Compound & Space group & Functional & Average bond length from Ge to its 6 closest atoms [Å] \\
\hline
Pt$_{3}$PdCoNiGe$_{6}$ & Pm & r²SCAN & 2.552 \\